| crystal | space group | system | method | remark | phonon frequency at 50% cumulative lattice thermal conductivity [THz] | phonon mean free path (MFP) at which cumulative κ reaches 50% of the total [nm] |
|---|---|---|---|---|---|---|
| 4H-SiC | #186 | lithium in an interstitial position, 4H polytype, charge +1, no free-carrier scattering, 1e20 defects/cm³, 300 K, relaxation-time approximation | PBEsol (partly with r2SCAN force constants) + T-matrix and Boltzmann transport | the same calculation in r2SCAN missed its lab check on dopants that give free carriers; the defect's scattering is probably a little low | 4.2 | 1100 |